First-principles data

With HSE06 hybrid DFT, we obtain for Mg2O(SO4) (C2/m) a computed band gap of 6.51 eV. With HSE06 hybrid DFT, we obtain for Bi2 La1 O7 Ta1 (Imma) a computed band gap of 2.85 eV. With HSE06 hybrid DFT, we obtain for As2 Ca1 (Cmcm) a computed band gap of 0.00 eV. With HSE06 hybrid DFT, we obtain for I4 Pu1 Sr1 (C2/m) a computed band gap of 1.12 eV.